| compound | space group | functional | remark | mixing energy relative to HfZrS₄ and HfTiS₄ in the P-3m1 structure [meV atom⁻¹] |
|---|---|---|---|---|
| trigonal Ti₃ZrHf₄S₁₆ | P-3m1 | rev-vdW-DF2 | doubtful: it includes the strain energy of another functional's geometry | 1.769 |
| Hf4Zr3TiS16 | P-3m1 | r2SCAN+D3(BJ) | - | 2.298 |